Calculated properties

* reaction cyclo[C(CH2CH3)CH2CH2CHCH]* → EtCpH* + H* on Ru(0001), EtCpH: 1-ethylcyclopentadiene: harmonic transition-state theory on RPBE//rev-vdW-DF2 log10 k_fwd (s⁻¹) at 200 °C 9.8, log10 k_fwd (s⁻¹) at 300 °C 10.5, log10 k_fwd (s⁻¹) at 400 °C 11.0, log10 of the backward rate constant in site⁻¹ s⁻¹ at 300 °C and unit coverages 6.5